First-principles data

With DFT-HSE06, we obtain for the (100) RuIr4 surface (space group I4/m, No. 87) (slab thickness = 15.1 Å) (remark: doubtful: it includes the strain energy of another functional's geometry) a surface energy of 3.78 J m⁻².
With DFT-HSE06, we obtain for the (110) Mg4La2PtAg surface (space group Amm2, No. 38) (slab thickness = 9.7 Å) a work function Φ of 3.44 eV.
Calculations on a Cd_Mn center (4-fold site) in CuMn5S8 (space group I-4m2, No. 119) (substituted fraction x = 1/10) with HISS yield a total spin moment ms of the cell of 25 μ_B and a largest single-site spin moment (m_max) of 4.096 μ_B.
With DFT-PBEsol, we obtain for the (110) anatase hafnium oxide surface (space group I4_1/amd, No. 141) (slab thickness = 4.2 Å) a surface energy of 2.02 J m⁻².
Calculations on Rh3Si (space group I4/mcm, No. 140) with DFT-r2SCAN yield a formation energy per atom of -0.52 eV/atom.
Calculations on a C_O center (site 1 of 2) in Mg2SiO4 (magnesium orthosilicate) (space group P-3m1, No. 164) (substituted fraction x = 1/24) with DFT-r2SCAN yield a total spin moment ms of the cell of 2 μ_B and a largest single-site spin moment (m_max) of 0.968 μ_B.
Calculations on Mn4FeNi15 (space group P4/mmm) with PET-OMat-S (machine-learned potential) yield a formation energy per atom of -0.12 eV/atom.
With PBEsol+DMFT, we obtain for CuPbF6 (space group R-3, No. 148) a maximum dynamically screened moment of a d shell in the paramagnetic state of 0.945 μ_B and a max. instantaneous d moment of 0.983 μ_B.